Calculated properties

- C on Si's site near the interface of SiO2 on 4H-SiC(1-100), 1.3 Å into the amorphous SiO2 from interface 1, at a site bonded to 4 O, Fermi level at the VBM of 4H-SiC, against graphite and Si: r2SCAN meta-GGA (remark: one site in one model; not checked against measurements) formation energy (charge +1) 7.63 eV, formation energy (charge 0) 7.04 eV
- CH3CHOH adsorbed on the Mo(110) surface with 2.3 preadsorbed acetylacetonate ligands per nm², 1.75 nm² cell, acac: acetylacetonate: RPBE//rev-vdW-DF2 (remark: the same calculation in rev-vdW-DF2 missed its lab check on clean surfaces; the layer has a lower arrangement that the search missed) formation energy (against CH4(g), H2O(g) and H2(g)) 3.00 eV
- SiHI2 on a ScSi(010) surface terminated by both Sc and Si atoms (indexed with c < a < b): optB88-vdW//rev-vdW-DF2 (remark: the same calculation in rev-vdW-DF2 missed its lab check; some starts fell apart, so it may be short-lived) formation energy (against HI(g), SiH4(g) and H2(g)) -4.04 eV
- H interstitial near the interface of pseudomorphic In0.5Ga0.5P with GaAs(001), 0.4 Å into the GaAs from interface 1, bonded to 1 P at charge +1, bonded to 1 Ga at charge -1, Fermi level at the VBM of GaAs, against H2 molecules: r2SCAN meta-GGA (remark: one site in one model; not checked against measurements) formation energy (charge +1) 0.80 eV, formation energy (charge 0) 1.73 eV